Computed values

| compound | system | theory | calculated electronic band gap [eV] |
|---|---|---|---|
| P-gold(I) bromide | -1.2% equibiaxial strain in (001) | r2SCAN+D3(BJ) | 1.81 |